clean ruthenium (0001) surface, benzaldehyde adsorbed, in-plane cell area 1.01 nm² / r²SCAN+rVV10 / shortest distance from the molecule's C to the surface's Ru: 2.13 Å / shortest distance from the molecule's O to the surface's Ru: 2.17 Å / elongation of the molecule's most stretched O-C bond on adsorption: 12 % / net Bader charge of the adsorbed molecule: -0.91 e